With RPBE, we obtain for the tetragonal rutile vanadium dioxide (100) surface (4.5-Å-thick slab) a calculated band gap of 0.00 eV. Experiment gives bulk VO2 (P21/c) a band gap of 0.6 eV.
With WC, we obtain for a sheet of W2MoTeS3Se2 a calculated band gap of 1.49 eV.